[HISS] monoclinic gallium oxide, Li replacing Ga (LiGa), 4-coordinate Ga site, mean Ga–O bond length 1.84 Å, spin-only moments 3 μB (charge +1) and 2 μB (charge 0), charge 0 in a higher-lying local minimum (remark: the spin is unsure; the host also self-traps holes; such values missed their lab check): vertical emission energy if radiative (hole capture at charge 0) = 0.34 eV, vertical photoionization energy (hole release from charge +1) = 3.19 eV
[HSE06] beta-silicon nitride, native Si interstitial (Siᵢ), net magnetization 1 μB (q = +3), 0 μB (q = +2), metastable geometry for q = +2 (remark: such energies were too low in their lab check): vertical emission energy if radiative (electron capture at charge +3) = 4.23 eV, vertical photoionization energy (hole release from charge +3) = 1.54 eV
[DD-r²SCAN] α-gallium nitride, Ir replacing Ga (IrGa), net spin moment: 1 μB for charge +1, 2 μB for charge 0 (remark: such values missed their lab check): vertical emission energy if radiative (electron capture at charge +1) = 0.98 eV, vertical photoionization energy (electron release from charge 0) = 2.27 eV, vertical emission energy if radiative (hole capture at charge 0) = 1.43 eV, vertical photoionization energy (hole release from charge +1) = 2.71 eV
[HSE06] silicon-I, Fe–H complex (Feᵢ–Hᵢ), net magnetization 2 μB (q = +1), 3 μB (q = 0), metastable geometry for q = +1 (remark: such energies were too low in their lab check): vertical emission energy if radiative (electron capture at charge +1) = 0.85 eV, vertical photoionization energy (electron release from charge 0) = 1.04 eV, vertical emission energy if radiative (hole capture at charge 0) = 0.10 eV, vertical photoionization energy (hole release from charge +1) = 0.30 eV
[HISS] α-quartz silica in P3₂21, no. 154, interstitial N atom (Nᵢ), net spin moment: 1 μB for charge 0, 0 μB for charge -1 (remark: such values missed their lab check): vertical emission energy if radiative (electron capture at charge 0) = 1.26 eV, vertical photoionization energy (electron release from charge -1) = 6.02 eV, vertical emission energy if radiative (hole capture at charge -1) = 2.96 eV, vertical photoionization energy (hole release from charge 0) = 7.71 eV
[HISS] monoclinic HfO2 in P21/c, interstitial Ir, net spin 0 μB at charge +3 and 1 μB at charge +2 (remark: a lower electronic state was found; an unsure charge correction; such values missed their lab check): vertical emission energy if radiative (electron capture at charge +3) = 1.34 eV, vertical photoionization energy (electron release from charge +2) = 6.21 eV
[DD-r²SCAN] wurtzite AlN in P63mc, Y on Al's site next to a vacancy of Al, net spin 1 μB at charge -2 and 0 μB at charge -3, in a metastable form at charge -2 (remark: such values missed their lab check): vertical emission energy if radiative (electron capture at charge -2) = 2.48 eV, vertical photoionization energy (electron release from charge -3) = 4.28 eV, vertical emission energy if radiative (hole capture at charge -3) = 2.37 eV, vertical photoionization energy (hole release from charge -2) = 4.17 eV
[DD-r²SCAN] 4H-SiC in P63mc, vacancy of C next to a vacancy of Si, on the hexagonal site of Si and the quasi-cubic site of C, net spin 2 μB at charge 0 and 1 μB at charge -1, in a metastable form at charge -1 (remark: the spin is unsure; such values missed their lab check): vertical emission energy if radiative (electron capture at charge 0) = 0.97 eV, vertical photoionization energy (electron release from charge -1) = 1.68 eV, vertical emission energy if radiative (hole capture at charge -1) = 1.82 eV, vertical photoionization energy (hole release from charge 0) = 2.54 eV
[r²SCAN] monoclinic ZrO2 in P21/c, Hg on Zr's site, net spin 1 μB at charge -1 and 0 μB at charge -2 (remark: one charge is never the lowest (negative U); the host also self-traps holes; such energies were too low in their lab check): vertical emission energy if radiative (hole capture at charge -2) = 0.23 eV, vertical photoionization energy (hole release from charge -1) = 1.69 eV
[r²SCAN] IGZO in P2/m, no. 10, S replacing O (SO), ordered cation arrangement, at the O site with 1 Ga and 3 In nearest neighbours, mean distance 2.15 Å, net magnetization 1 μB in charge state +1 and 0 μB in charge state 0, metastable structure in charge state +1 (remark: one charge is never the lowest (negative U); one charge would lose its carrier to a band; such energies were too low in their lab check): vertical emission energy if radiative (electron capture at charge +1) = 1.49 eV, vertical photoionization energy (hole release from charge +1) = 0.30 eV
[r²SCAN] zinc blende Si₀.₅Ge₀.₅, native Ge interstitial (Geᵢ), ordered-alloy cell, N↑ − N↓ equivalent to 0 μB with defect charge +2 and 1 μB with defect charge +1 (remark: one charge is never the lowest (negative U); such energies were too low in their lab check): vertical emission energy if radiative (electron capture at charge +2) = 0.20 eV, vertical photoionization energy (electron release from charge +1) = 0.30 eV, vertical emission energy if radiative (hole capture at charge +1) = 0.47 eV, vertical photoionization energy (hole release from charge +2) = 0.57 eV